cubic Al8SbAs7 (space group No. 216), Cu atom occupying an Al lattice site, ordered alloy, 16e site, first shell of 3 As and 1 Sb atoms, mean neighbour distance 2.49 Å by DD-RSH-CAM (remark: this charge state isn't settled) => shortest Cu–As bond length, q = -2 2.41 Å, Cu dopant offset from the lattice site at q = -2 0.13 Å